Simulation summary

formula	space group	system	method	result	measured
SnPt2U	P63/mmc	-	r²SCAN+SOC	calculated band-gap energy 0.00 eV	band gap = 0 eV (ZrPt2Al type, a metal, no gap)
Ni3Ag3TeO8	C2/m	-	PBEsol+DMFT	largest long-lived d-shell local moment in the paramagnetic state 1.825 Bohr magnetons; largest instantaneous d-shell magnetic moment 1.879 Bohr magnetons	-
B20 ruthenium monosilicide	-	Ir_Ru center, 1 of 16 replaced	r²SCAN	net magnetic moment of the simulation cell (spin only) 0.996 Bohr magnetons; maximum atom-resolved spin moment 0.130 Bohr magnetons	-
ordered InTe0.75S0.25	Fmm2	-	PBEsol	highest Gamma-point phonon wavenumber of the calculated cell 284.9 cm⁻¹	-